Computed values

Calculations on As2Au4PdSn [Immm] with r²SCAN (remark: doubtful: the cell and its end members may not have kept one structure) yield an E_mix (ref. Au5SnAs2 and Pd5SnAs2, both Immm) of -3.971 meV/atom.
Calculations on As2AuPd4Sn [Immm] with HSE (remark: doubtful: the cell and its end members may not have kept one structure) yield an E_mix (ref. Au5SnAs2 and Pd5SnAs2, both Immm) of -3.263 meV/atom.